DFT results

We ran r2SCAN+rVV10 on 1,3-butadiene adsorbed on α-cristobalite SiO2(101) with 4.9 single silanols per nm² (coverage 0.61 × 10¹⁴ cm⁻², molecular state) and found that its net Bader charge of the adsorbate is 0.05 e and its shift in the local vacuum level above the surface upon adsorption is -0.24 eV.
We ran ωB97M-V//PBE0-D3(BJ) on the gas-phase reaction Ir(cod)Cp → Ir(cod) + Cp (cod: 1,5-cyclooctadiene) (remark: not checked against measurements) and found that its enthalpy of reaction at 298 K is 482.2 kJ mol⁻¹.
We ran r2SCAN+rVV10 on a wurtzite-phase Zn₀.₆₇Mg₀.₃₃O(0001) layer between two iridium (111) contacts held at the same potential (8-cation-layer monodomain film, minority cations ordered in zigzag chains, sharp interfaces, fcc Ir electrodes strained to the film lattice, layer index increasing in the direction of the polarization) (remark: not checked against measurements) and found that its out-of-plane polar offset Δz(cation–anion) at cation plane 1 is 0.58 Å, its out-of-plane polar offset Δz(cation–anion) at cation plane 2 is 0.62 Å, its out-of-plane polar offset Δz(cation–anion) at cation plane 3 is 0.62 Å, its out-of-plane polar offset Δz(cation–anion) at cation plane 4 is 0.63 Å, its out-of-plane polar offset Δz(cation–anion) at cation plane 5 is 0.62 Å and its out-of-plane polar offset Δz(cation–anion) at cation plane 6 is 0.62 Å.
We ran transition-state theory on CCSD(T)//PBE0-D3(BJ) on the gas-phase reaction In(NEtMe)3 + NH3 → In(NH2)(NEtMe)2 + HNEtMe (remark: not checked against measurements; the saddle lies below the separated products; the reactants first form a complex; the barrier from the reactants' complex may be much higher) and found that its log10 of the pseudo-first-order rate constant in s⁻¹ at 100 Pa of co-reactant and 200 °C is 4.8, its log10 of the pseudo-first-order rate constant in s⁻¹ at 100 Pa of co-reactant and 300 °C is 4.3 and its log10 of the pseudo-first-order rate constant in s⁻¹ at 100 Pa of co-reactant and 400 °C is 4.0.
We ran scalar-relativistic r2SCAN on the Pd + Hg system (two neutral atoms in free space) (lowest electronic state found, unrestricted calculation) and found that its net number of unpaired electrons at 1.1 Å is 4, its net number of unpaired electrons at 1.3 Å is 0.00, its net number of unpaired electrons at 1.4 Å is 0.00, its net number of unpaired electrons at 1.5 Å is 0.00, its net number of unpaired electrons at 1.6 Å is 0.00 and its net number of unpaired electrons at 1.8 Å is 0.00.
When the O atom (of those within 4 Å) whose 1s level changes most at an O vacancy (charge 0) in amorphous InGaZnO4 of low density (4.75 g/cm³) is calculated with r²SCAN (remark: such values missed their lab check; a learned potential made the glass; some sites aren't minima in HSE06; some sites include a lasting rearrangement of the glass), the size of the quadrupole coupling C_Q of ¹⁷O (mean over the 6 sites where it's bonded to 1 In, 1 Ga and 1 Zn) is 5.18 MHz.
We ran r2SCAN+rVV10 on initially clean InP(110) with 8.2 adsorbed HBr molecules per nm² (in-plane supercell area: 1.47 nm2) (remark: a rebuilt layer, which a real surface needn't reach; from a provisional projection) and found that its initial-state average ICOHP of the back bonds to P left unbroken, for surface In that gains 1 added Br neighbours is -4.62 eV and its average In-P back-bond ICOHP after surface modification (unbroken bonds, surface In with 1 added Br) is -4.40 eV.
We ran HSE on vacant O site near the boundary between Al₂O₃ and GaN(0001) (1.1 Å into the amorphous Al2O3 from interface 1, the Ga face, (0001), of GaN against Al2O3, total charge 0, reaction: the O vacancy + H2 → 2 H on its cations) (remark: one path at one site in one model; not checked against measurements) and found that its initial-state energy on the reaction path, measured from the bare neutral site and isolated H₂ is 0.86 eV, its apparent reaction barrier measured from the isolated neutral site and gaseous H₂ is 1.26 eV and its energy change from the isolated neutral site and gaseous H₂ to the final state is -0.65 eV.